A surface O atom (bonded to 2 Hf, and to Hf of the adsorbate; 0.2 Å below the adsorbate-free surface's top heavy atom) beside the adsorbed product of the step O-H* + HfCl4 → O-HfCl3* + HCl on hydroxylated m-HfO2(001) at a bridging OH coverage of 7.6 nm⁻² (adsorbate coverage of 0.95 per nm²) was studied in HSE06 ΔSCF on r2SCAN+rVV10 geometries (remark: its lab check passed, but had no case like this; the product may have lower forms), where its core-level O 1s binding energy (from the vacuum level of the adsorbate-free surface, calibrated to one measured line) equals 535.50 eV and its core-level O 1s binding-energy shift (relative to the substrate's own line) equals 0.19 eV.

A carbon dopant on a silicon site in β-Si3N4 (minimum-energy configuration at every charge state) was studied in r²SCAN (remark: not checked against measurements), where its lowest principal value of the elastic dipole (positive if it expands the crystal) (charge -2, Fermi level at the valence band top) equals -7.5 eV, its middle principal value of the elastic dipole (positive if it expands the crystal) (charge -2, Fermi level at the valence band top) equals -5.9 eV and its highest principal value of the elastic dipole (positive if it expands the crystal) (charge -2, Fermi level at the valence band top) equals 6.9 eV.